Compound & System & Method & Remark & Result \\
\hline
amorphous In-Zn oxide (In:Zn = 5:1) & In atom (bonded to 4 O; 3.94 Å from the defect) at an O vacancy holding one H (charge +1; as H on metal; the missing O was bonded to 4 In and 1 Zn; nearest metals Zn at 1.9 Å, In at 2.4 Å, In at 2.6 Å, In at 2.8 Å and In at 2.8 Å) & r2SCAN & such values missed their lab check, which had only other elements; a learned potential made the glass & quadrupole coupling C_Q of ¹¹⁵In 314 MHz; field-gradient asymmetry η 0.82 \\
non-crystalline In–Ga–Zn oxide with [In]:[Ga]:[Zn] = 10:1:1 & In atom (bonded to 5 O at 2.08 to 2.33 Å), melt-quench model no. 1, without defects & LAK on r2SCAN geometries & such values missed their lab check, which had only other elements; a learned potential made the glass & quadrupole coupling C_Q of ¹¹⁵In 345 MHz \\
non-crystalline In–Ga–Zn oxide with [In]:[Ga]:[Zn] = 2:1:1 & In atom (bonded to 5 O; to 6 O without the defect; 2.45 Å from the defect) at an O vacancy (charge +2; the missing O was bonded to 2 In and 1 Zn; nearest metals In at 2.5 Å, In at 2.5 Å, Zn at 2.6 Å, Ga at 2.7 Å and Ga at 3.4 Å) & HSE06 on r2SCAN geometries & such values missed their lab check, which had only other elements; a learned potential made the glass; the sign means little, as η is near 1 & quadrupole coupling C_Q of ¹¹⁵In -306 MHz \\
amorphous oxide of In and Ga in the atomic ratio 1:5 & In atom (bonded to 5 O; 3.03 Å from the defect) at an O vacancy (charge +2; the missing O was bonded to 3 Ga; nearest metals Ga at 2.0 Å, Ga at 2.1 Å, Ga at 2.5 Å, In at 3.0 Å and Ga at 3.3 Å) & LAK on r2SCAN geometries & such values missed their lab check, which had only other elements; a learned potential made the glass; the sign means little, as η is near 1 & quadrupole coupling C_Q of ¹¹⁵In 189 MHz \\
non-crystalline In–Ga–Zn oxide with [In]:[Ga]:[Zn] = 3:1:2 & In atom (bonded to 6 O; 3.24 Å from the defect) at interstitial H (charge -1; as H on metal; nearest metals Zn at 1.7 Å, Zn at 1.7 Å, In at 3.0 Å, In at 3.2 Å and Ga at 3.3 Å) & HSE06 on r2SCAN geometries & such values missed their lab check, which had only other elements; a learned potential made the glass; the structure isn't a minimum in HSE06; usually not the lowest form at this charge; includes a lasting rearrangement of the glass & quadrupole coupling C_Q of ¹¹⁵In -112 MHz \\
amorphous In-Ga-Zn oxide (In:Ga:Zn = 2:1:3) & In atom (bonded to 6 O at 2.03 to 2.37 Å), defect-free, quenched sample 2 & LAK on r2SCAN geometries & such values missed their lab check, which had only other elements; a learned potential made the glass & quadrupole coupling C_Q of ¹¹⁵In -307 MHz \\
glassy In$_2$O$_3$ & In atom (with a share of the trapped electrons; neighbours O at 2.10, 2.16 and 2.19 Å; nearest metal In at 2.85 Å; 3.41 Å from the defect) at interstitial H (charge -1; as a hydroxyl; nearest metals In at 2.7 Å, In at 2.8 Å, In at 2.9 Å, In at 3.0 Å and In at 3.1 Å) & HSE06 on r2SCAN geometries & such values missed their lab check, which had only other elements; a learned potential made the glass; it may ionize in a larger cell; metals trap two of the electrons, and in HSE06 such forms are almost never as stable as charge +1 & quadrupole coupling C_Q of ¹¹⁵In -250 MHz; field-gradient asymmetry η 0.83 \\
amorphous oxide of In and Zn in the atomic ratio 1:1 & In atom (with a share of the trapped electrons; neighbours O at 2.12, 2.13, 2.17, 2.23 and 2.28 Å; nearest metal Zn at 2.82 Å; 2.1 Å from the defect) at an O vacancy (charge 0; the missing O was bonded to 3 In and 1 Zn; nearest metals Zn at 1.9 Å, In at 2.1 Å, In at 2.2 Å, In at 2.7 Å and Zn at 3.3 Å) & LAK on r2SCAN geometries & such values missed their lab check, which had only other elements; a learned potential made the glass; the structure isn't a minimum in HSE06; it may ionize in a larger cell & quadrupole coupling C_Q of ¹¹⁵In 113 MHz; field-gradient asymmetry η 0.50 \\
amorphous oxide of In and Ga in the atomic ratio 1:1 & In atom (bonded to 6 O; 2.73 Å from the defect) at interstitial H (charge +1; as a hydroxyl; nearest metals In at 2.7 Å, In at 2.7 Å, In at 2.7 Å, Ga at 3.0 Å and In at 3.3 Å) & r2SCAN & such values missed their lab check, which had only other elements; a learned potential made the glass & quadrupole coupling C_Q of ¹¹⁵In 146 MHz; field-gradient asymmetry η 0.48 \\
amorphous InGaZnO$_4$ with a low mass density of 5.53 g cm⁻³ & In atom (bonded to 5 O; 2.81 Å from the defect) at an O vacancy holding one H (charge -1; as H on metal; the missing O was bonded to 3 In and 1 Ga; nearest metals Zn at 1.4 Å, In at 1.8 Å, In at 2.3 Å, Ga at 3.0 Å and Ga at 3.5 Å) & r2SCAN & such values missed their lab check, which had only other elements; a learned potential made the glass; metals trap two of the electrons, and in HSE06 such forms are almost never as stable as charge +1; includes a lasting rearrangement of the glass; the sign means little, as η is near 1 & quadrupole coupling C_Q of ¹¹⁵In -194 MHz; field-gradient asymmetry η 0.96 \\
non-crystalline In–Ga–Zn oxide with [In]:[Ga]:[Zn] = 3:1:1 & In atom (bonded to 5 O and 1 H; to 6 O without the defect; 1.84 Å from the defect) at an O vacancy holding one H (charge +1; as H on metal; the missing O was bonded to 2 In and 1 Zn; nearest metals In at 1.8 Å, Zn at 1.9 Å, In at 2.1 Å, In at 3.3 Å and Zn at 3.4 Å) & r2SCAN & such values missed their lab check, which had only other elements; a learned potential made the glass; includes a lasting rearrangement of the glass & quadrupole coupling C_Q of ¹¹⁵In 154 MHz; field-gradient asymmetry η 0.42 \\
non-crystalline In–Ga–Zn oxide with [In]:[Ga]:[Zn] = 1:3:2 & In atom (bonded to 5 O; 3.91 Å from the defect) at an O vacancy (charge 0; the missing O was bonded to 2 In, 1 Ga and 1 Zn; nearest metals In at 1.4 Å, Ga at 1.6 Å, In at 2.5 Å, Zn at 2.6 Å and Ga at 3.7 Å) & LAK on r2SCAN geometries & such values missed their lab check, which had only other elements; a learned potential made the glass; the sign means little, as η is near 1 & quadrupole coupling C_Q of ¹¹⁵In 259 MHz \\